the lutetium scandium copper oxide LuSc2CuO6 in P-1 was studied in GGA-PBEsol, where its formation energy referenced to the P-1 phases of Lu3CuO6 and Sc3CuO6 equals 25.01 meV per atom.
the lutetium scandium copper oxide Lu2ScCuO6 in P-1 was studied in HSE, where its formation energy referenced to the P-1 phases of Lu3CuO6 and Sc3CuO6 equals -8.359 meV per atom.